DFT results

ordered GaP0.625Sb0.375 (R3), neutral P_Sb defect, 32-atom supercell, referenced to the pure elements by hybrid DFT (HSE06) (remark: doubtful: it includes the strain energy of another functional's geometry) -> formation energy -0.58 eV
WTaS4 (R3m), neutral V_Ta defect, 24-atom supercell, referenced to the pure elements by MACE-MPA-0 (machine-learned potential) (remark: doubtful: it includes the strain energy of another functional's geometry) -> formation energy 5.41 eV
In2Ba3O4S2 (I4/mmm), neutral V_S defect, 33-atom supercell, referenced to the pure elements by r2SCAN+rVV10 -> formation energy 2.90 eV
MoMnGaC (P63mc), neutral Mo-on-Ga antisite, 32-atom cell, from the pure elements by DFT-PBEsol -> formation energy 1.86 eV
MgZnSSe (P63mc), neutral Mg-on-Zn antisite, 32-atom cell, from the pure elements by DFT-PBEsol -> formation energy -1.06 eV
ZnFe2Hf2 (P4/mbm), neutral V_Hf defect, 30-atom supercell, referenced to the pure elements by N12 (remark: doubtful: it includes the strain energy of another functional's geometry) -> formation energy 2.90 eV
W5Ta2Ti (I4/mmm), neutral V_Ti defect, 32-atom supercell, referenced to the pure elements by DFT-PBEsol -> formation energy 4.43 eV
CaPd2In7 (I4/mmm), neutral Pd vacancy, 30-atom cell, from the pure elements by DFT-PBEsol -> formation energy 1.75 eV